Computed values

With r2SCAN, we obtain for the (110) surface of CsKF2 (space group P4/mmm) (8.6 Å film) an average nearest-neighbor distance ⟨dNN⟩ of 2.738 Å, a slab thickness between the outermost nuclei of 6.103 Å and a shortest nearest-neighbor distance of 2.581 Å. Calculations on monoclinic ScInGaAlN₄ (space group P2/m) with MACE-MPA-0 (machine-learned potential) yield a volume of 11 Å^3/atom. With PBE, we obtain for a (111)-oriented vacancy-ordered double perovskite Cs₂MoCl₆ surface (t_film = 12.2 Å) a calculated VBM–CBM gap of 0.0 eV. Calculations on a (112̄0)-oriented rhombohedral GaAlNP surface (space group R3m) (t_film = 8.7 Å) with r2SCAN yield an ionization potential of 4.8 eV. Calculations on a sheet of Nb3S3TeSe2 with LDA yield a calculated VBM–CBM gap of 0.0 eV. Calculations on a (010)-oriented monoclinic BiSb₃SeTe₅ surface (space group Cm) (t_film = 4.3 Å) with revPBE yield an ionization potential of 4.9 eV. Calculations on a (110)-oriented tetragonal Ta₂VC₃ surface (space group I4/mmm) (t_film = 8.7 Å) with PBE (remark: doubtful: it includes the strain energy of another functional's geometry) yield a surface energy per unit area of 1.4 J m-2. With revTPSS, we obtain for a (100) surface slab of HfO₂ (ca. 9 Å thick) an ionization potential of 5.0 eV. Calculations on a neutral Th vacancy in ThPt2 (space group Fd-3m) (24-atom cell, Pt-rich) with r2SCAN yield a defect formation energy of -3.5 eV. Calculations on monoclinic Mg₂CdZnS₂O₂ (space group Pm) with LDA yield an E_form of -1.6 eV per atom. Calculations on Na3BN2 (space group P21/c) with HSE06 yield a calculated width of the largest electronic gap close to EF of 2.745 eV and a calculated occupied-unoccupied gap of 2.745 eV. With LDA, we obtain for Cu on the Ni site (next to 4 Co, 4 Ni and 4 Pt) in tetragonal Co₃Pt₂Ni₃ (space group P4̄m2) (biaxial ε∥ = +0.8% on (001), 8.33% Cu) a DOS within ~0.4 eV of EF of 1.315 states/eV per atom, a degree of spin polarisation around EF of -41.90 %, a total spin moment per cell of 28.11 μB and a maximum local spin moment of 1.632 μB.